At the HSE06 level, a Si vacancy with added H near the interface of pseudomorphic Si0.5Ge0.5 on Si(001) (3.4 Å deep in Si, measured from interface 1) (remark: one site in one model; shallow levels aren't counted) shows a stable charge with the Fermi level at the VBM of Si0.5Ge0.5 of 0.00 e and a stable charge with the Fermi level at the CBM of Si0.5Ge0.5 of -1 e.